Computed values

formula & symmetry & system & functional & remark & result \\
\hline
trigonal WV3Si2C2 & P3m1, trigonal & - & PET-OMat-S (machine-learned potential) & - & lowest optical phonon at the zone centre (negative if imaginary) 98.75 cm⁻¹ \\
orthorhombic Pb2SeTe & Pmm2, orthorhombic & - & SCAN & - & volume 32.3 Å³ per atom \\
rhombohedral ZnSiO3 & R-3c, rhombohedral & - & HSE06@PBE & - & calculated smallest direct gap 4.979 eV \\
rhombohedral GaYCO & R-3m, rhombohedral & - & DFT-PBEsol & - & lowest optical phonon at the zone centre (negative if imaginary) 88.11 cm⁻¹; mean electronic relative permittivity 8.357; long-wavelength refractive index (mean over directions) 2.891 \\
rhombohedral AlBiO3 & R3c, rhombohedral & +2.25% shear strain between [1-100] and [11-20] & DD-RSH-CAM & - & calculated smallest direct gap 4.585 eV \\
Al2Ga2NAs3 & Cm & - & GFN1-xTB (tight binding) & - & volume 19.7 Å³ per atom \\
orthorhombic Al4GaZn3Fe4 & Imm2, orthorhombic & - & DFT (r2SCAN) & - & calculated band gap 0.00 eV \\
hexagonal Zr2N2Te & P63/mmc, hexagonal & - & rev-vdW-DF2 & - & density of states within about 0.2 eV of the Fermi level 0.116 states/eV per atom \\
YInS2 & R-3m & - & WC & doubtful & mean electron mass 0.89 electron masses \\
cubic HgMg3Te4 & P-43m, cubic & at 2 GPa & DFT-PBEsol & - & lowest optical phonon at the zone centre (negative if imaginary) 21.60 cm⁻¹ \\
orthorhombic AlGaAg2O4 & Pmma, orthorhombic & - & DFT-PBEsol & - & volume 11.4 Å³ per atom \\
Ca3MgC6 & Pm & - & DFT (r2SCAN) & - & density 2.283 g/cm³; mean distance to the nearest neighbour 1.751 Å; lattice constant a 5.732 Å; lattice constant b 4.097 Å; lattice constant c 6.719 Å; β of the conventional cell 93.30 ° \\
tetragonal InRu2Y3 & P4/mmm, tetragonal & - & DFT-PBEsol & - & bulk modulus 96 GPa \\
cubic PtCo3N & Pm-3m, cubic & -1% biaxial strain in the (001) plane & DFT-PBEsol & - & volume 10.4 Å³ per atom \\
trigonal In3Ga5Sb8 & P3m1, trigonal & - & DFT-PBEsol & - & shear modulus (Hill average) 24.28 GPa; Young's modulus (Hill average) 62.16 GPa; elastic constant C11 80.73 GPa; elastic constant C12 33.17 GPa; elastic constant C13 23.98 GPa; elastic constant C33 100.3 GPa \\
rhombohedral KCsH2 & R3m, rhombohedral & - & optB88-vdW & - & hole mass (harmonic mean over directions) 0.904 m_e; shear modulus (Hill average) 8.53 GPa; Young's modulus (Hill average) 20.91 GPa; elastic constant C11 23.96 GPa; elastic constant C12 9.02 GPa \\
hexagonal RbBrF2 & P63/mmc, hexagonal & -1% biaxial strain in the (0001) plane & hybrid DFT (HSE06) & without LO-TO splitting & top optical phonon 513 cm⁻¹ \\
orthorhombic BiAuOTe & Cmme, orthorhombic & at 1.5 GPa & vdW-DF3-opt1 & - & density of states within about 0.2 eV of the Fermi level 0.020 states/eV per atom \\
monoclinic VTlBr6 & C2/m, monoclinic & - & DFT-PBEsol & without LO-TO splitting & top optical phonon 230 cm⁻¹ \\
orthorhombic Co2LaSb2 & Fmmm, orthorhombic & - & DFT (r2SCAN) & - & volume 20.5 Å³ per atom \\
monoclinic SnTiS3Se & Pm, monoclinic & at 2 GPa & rVV10 & - & volume 21.5 Å³ per atom \\
orthorhombic Sc4As3S & Cmmm, orthorhombic & - & hybrid DFT (HSE06) & - & volume 19.7 Å³ per atom \\
orthorhombic HfAg2Cs2Se4 & C222, orthorhombic & - & DFT (LDA) & doubtful: it includes the strain energy of another functional's geometry & energy of formation -0.95 eV per atom \\
orthorhombic MoW4 & Fmmm, orthorhombic & +2.4% uniaxial strain along [010] & DFT-PBEsol & without LO-TO splitting & top optical phonon 238 cm⁻¹ \\